Calculated properties

formula	theory	remark	energy barrier for migration along [001] of the pair formed by Cu on an Au site and an Au vacancy [eV]	migration activation energy E<sub>m</sub> of interstitial(cy) Cu parallel to [001] [eV]	migration activation energy E<sub>m</sub> of interstitial(cy) Cu parallel to [1-30] [eV]
Cu diffusion along the Σ5 (310)[001] symmetric tilt grain boundary in fcc Au	DFT (r2SCAN)	this method missed its lab check	0.47	0.30	0.65